compound & symmetry & system & observed & method & calculated energy gap [eV] \\
\hline
Cs3RbH4 & No. 221 & - & - & GGA-PBEsol & 1.6 \\
gallium borate & No. 167 & on the lattice of LuBO3 & - & GGA-PBE & 1.2 \\
zinc-blende boron nitride & - & +2% biaxial strain in the (001) plane & unstrained BN (zincblende, F-43m): band gap 6.4 eV (300 K, indirect) & RPBE & 4.1 \\
AlN & Fm-3m & - & AlN (wurtzite, P63mc): band gap 6.2 eV (300 K, direct) & GGA-PBEsol & 4.4 \\